Calculations on BuNH2 adsorbed on bare Cu(111) (coverage 1.14 per nm², intact) with r2SCAN+rVV10 (remark: this method missed its lab check) yield an energy of adsorption, negative when adsorption is favorable of -1.23 eV.